{"formula": "amorphous InGaZnO₄ with a low mass density of 5.24 g cm⁻³", "case": "Zn atom (with a share of the trapped electrons; neighbours O at 1.98, 1.99 and 2.02 Å; nearest metal In at 2.66 Å; 4.3 Å from the defect) at interstitial H (charge -1; as a hydroxyl; nearest metals Ga at 2.5 Å, In at 2.6 Å, In at 2.9 Å, Ga at 2.9 Å and In at 3.0 Å)", "xc": "HSE06 ΔSCF on r2SCAN geometries", "remark": "not checked against measurements; a learned potential made the glass; metals trap two of the electrons, and in HSE06 such forms are almost never as stable as charge +1; includes a lasting rearrangement of the glass; without the cell's charged background, about 0.2 eV higher per unit of positive charge", "Zn 2p XPS binding energy shift vs. the mean over Zn atoms in the defect-free film [eV]": 0.01}
{"formula": "wurtzite zinc oxide", "case": "P on the O site (PO), charge -1, atom: Zn with 3 O at 2.00 Å and 1 P at 2.21 Å, 2.2 Å from the defect", "xc": "PBEsol ΔSCF on r2SCAN geometries", "remark": "such values missed their lab check, which had only other elements", "Zn 2p core-level binding energy shift from the defect-free crystal [eV]": -0.56}
{"formula": "amorphous 2:1:3 indium-gallium-zinc oxide", "case": "Zn atom (neighbours O at 1.91, 1.95 and 2.09 Å; H at 1.67 Å; nearest metal Zn at 2.91 Å; 1.67 Å from the defect) at interstitial H (charge -1; as H on metal; nearest metals Zn at 1.7 Å, In at 2.0 Å, Zn at 3.0 Å, In at 3.0 Å and Zn at 3.5 Å)", "xc": "r2SCAN ΔSCF", "remark": "not checked against measurements; a learned potential made the glass; usually not the lowest form at this charge; without the cell's charged background, about 0.2 eV higher per unit of positive charge", "Zn 2p XPS binding energy shift vs. the mean over Zn atoms in the defect-free film [eV]": -0.34}
{"formula": "non-crystalline In-Zn oxide of metal composition In:Zn = 1:3", "case": "Zn atom (neighbours O at 1.90, 1.93 and 2.11 Å; H at 1.55 Å; nearest metal Zn at 2.55 Å; 1.55 Å from the defect) at an O vacancy holding one H (charge -1; as H on metal; the missing O was bonded to 1 In and 3 Zn; nearest metals Zn at 1.5 Å, Zn at 2.0 Å, Zn at 2.1 Å, In at 2.1 Å and In at 3.5 Å)", "xc": "r2SCAN ΔSCF", "remark": "not checked against measurements; a learned potential made the glass; it may ionize in a larger cell; metals trap two of the electrons, and in HSE06 such forms are almost never as stable as charge +1; without the cell's charged background, about 0.2 eV higher per unit of positive charge", "Zn 2p XPS binding energy shift vs. the mean over Zn atoms in the defect-free film [eV]": 0.29}
{"formula": "amorphous 4:2:3 indium-gallium-zinc oxide", "case": "Zn atom (neighbours O at 1.89, 1.97, 2.04 and 2.11 Å; nearest metal Ga at 2.84 Å), defect-free, quenched sample 5", "xc": "HSE06 ΔSCF on r2SCAN geometries", "remark": "not checked against measurements; a learned potential made the glass", "Zn 2p XPS binding energy shift vs. the mean over Zn atoms in the defect-free film [eV]": 0.75}
{"formula": "amorphous 1:3:6 indium-gallium-zinc oxide", "case": "Zn atom (neighbours O at 1.97, 2.04 and 2.12 Å; H at 1.58 Å; nearest metal Zn at 2.78 Å; 1.58 Å from the defect) at an O vacancy holding two H (charge 0; as two H on metals; the missing O was bonded to 1 Ga and 3 Zn; nearest metals Ga at 1.9 Å, Zn at 2.0 Å, Zn at 2.0 Å, Zn at 2.3 Å and Ga at 3.4 Å)", "xc": "HSE06 ΔSCF on r2SCAN geometries", "remark": "not checked against measurements; a learned potential made the glass", "Zn 2p XPS binding energy shift vs. the mean over Zn atoms in the defect-free film [eV]": 0.88}
{"formula": "amorphous 1:3:2 indium-gallium-zinc oxide", "case": "Zn atom (with a share of the trapped electrons; neighbours O at 1.97 and 2.02 Å; nearest metal In at 2.72 Å; 1.66 Å from the defect) at an O vacancy (charge 0; the missing O was bonded to 1 In, 1 Ga and 1 Zn; nearest metals Zn at 1.7 Å, In at 2.0 Å, Ga at 2.6 Å, Zn at 3.2 Å and Ga at 3.6 Å)", "xc": "LAK ΔSCF on r2SCAN geometries", "remark": "not checked against measurements; a learned potential made the glass", "Zn 2p XPS binding energy shift vs. the mean over Zn atoms in the defect-free film [eV]": -0.02}
{"formula": "amorphous 2:1:1 indium-gallium-zinc oxide", "case": "Zn atom (neighbours O at 1.92, 1.94 and 2.22 Å; H at 1.62 Å; nearest metal Ga at 3.29 Å; 1.62 Å from the defect) at interstitial H (charge -1; as H on metal; nearest metals Zn at 1.6 Å, Ga at 1.8 Å, In at 3.0 Å, In at 3.2 Å and Zn at 3.3 Å)", "xc": "HSE06 ΔSCF on r2SCAN geometries", "remark": "not checked against measurements; a learned potential made the glass; usually not the lowest form at this charge; without the cell's charged background, about 0.2 eV higher per unit of positive charge", "Zn 2p XPS binding energy shift vs. the mean over Zn atoms in the defect-free film [eV]": -0.08}
{"formula": "amorphous 3:1:1 indium-gallium-zinc oxide", "case": "Zn atom (neighbours O at 1.88, 1.93 and 2.00 Å; nearest metal In at 3.00 Å; 2.36 Å from the defect) at an O vacancy (charge +2; the missing O was bonded to 2 In and 2 Zn; nearest metals In at 2.2 Å, In at 2.3 Å, Zn at 2.4 Å, Zn at 2.8 Å and Zn at 3.0 Å)", "xc": "HSE06 ΔSCF on r2SCAN geometries", "remark": "not checked against measurements; a learned potential made the glass; without the cell's charged background, about 0.2 eV higher per unit of positive charge", "Zn 2p XPS binding energy shift vs. the mean over Zn atoms in the defect-free film [eV]": 0.55}